{"compound": "N2* on F-precovered Rh(111), 11.9 F nm⁻²", "system": "1.01 nm² cell", "method": "rev-vdW-DF2", "nearest-neighbour N_ads–Rh_surf distance [Å]": 2.01, "intramolecular N–N bond length of the adsorbed species [Å]": 1.10}